Within r2SCAN, ZrNiSi in Imm2 is found to have a mean atomic volume of 15.0 Å3/atom.
The (010) surface plane of TiZrHf2N2 in Amm2 (7.5 Å thick layer) was studied in MS-PBEl, where its calculated E_g equals 0.00 eV.